## AlPS2SeTe (P1), periodic 1/1 multilayer
DFT (r2SCAN) results
electron effective mass: 0.75 m₀

## CaGeO6Se (P312)
SOGGA11 results
electron effective mass: 0.87 m₀

## HgMg2Se5Zn2 (I-4m2)
MN15-L results
electron effective mass: 0.17 m₀

## BaBrPSr (R3m)
LAK results
electron effective mass: 0.68 m₀

## K4NiS8Sb2 (P-1)
DFT-PBEsol results
electron effective mass: 1.36 m₀

## caesium tantalate (CsTaO3) (Cmmm)
DFT (r2SCAN) results
electron effective mass: 0.49 m₀

## GeIn4O8 (C2/m)
DFT-PBEsol results
electron effective mass: 0.21 m₀

## Cs3RbPd2Te3Se (P1)
vdW-DF3-opt2 results
remark: doubtful
electron effective mass: 0.62 m₀

## Ag2AlBS4 (I-4)
DFT-PBEsol results
electron effective mass: 0.23 m₀

## BiCaI6K (P312)
r²SCAN+D3(BJ)-ATM results
electron effective mass: 1.06 m₀

## CaGeTeSe (P2/m)
GLLB-SC results
electron effective mass: 0.26 m₀

## AgAuCl6 (R-3)
DFT (r2SCAN) results
remark: doubtful
electron effective mass: 0.68 m₀